First-principles data

A Mg-on-Hf substitution (MgHf) in HfO2 in No. 137 (chemical potentials referenced to the elemental phases) was studied in HSE06 (remark: a hybrid suits this metal reservoir poorly; not checked against measurements), where its formation energy with Fermi level at valence band top (charge +2) equals 3.53 eV.
Within r2SCAN with HSE06 band edges, a Be-on-Ti substitution (BeTi) in rhombohedral TiBaO3 in No. 160 (dopant-favourable growth limit, (Δμ_Be, Δμ_Ti) = (-4.85, -8.9) eV with respect to the elements) (remark: not checked against measurements) is found to have a formation energy with Fermi level at valence band top (charge +2) of 1.08 eV, a formation energy with Fermi level at valence band top (charge +1) of 2.01 eV, a formation energy with Fermi level at valence band top (charge -2) of 5.25 eV and a formation energy with Fermi level in mid gap of 1.29 eV.